Simulation summary

Within optB86b-vdW, Rb₂PoI₆ in I4/m, no. 87 is found to have a mean atomic volume of 43.5 A^3/atom.

BiBaBO₄ in C2/m, no. 12 was studied in r2SCAN+D3(BJ)-ATM, where its theoretical smallest valence-to-conduction band gap at the same k-point equals 3.788 eV.